tialite (TiAl2O5), Pd(Ti) defect, site fraction 1/6 by DFT (LDA) (remark: doubtful: it includes the strain energy of another functional's geometry) → ΔE_sub 9.11 eV
stannite SnZnCu2S4, Zr(Zn) defect, site fraction 1/4 by PET-OMat-S (machine-learned potential) → ΔE_sub -0.75 eV
ZrHf2SiC4 (space group P3m1, trigonal), B(Si) defect, site fraction 1/4 by PET-OMat-S+D3(BJ) (machine-learned potential) → ΔE_sub 1.72 eV
Zn2HgTe3 (space group Cc, monoclinic), In(Zn) defect (site 2 of 2), site fraction 1/12 by DFT (r2SCAN) → ΔE_sub 1.12 eV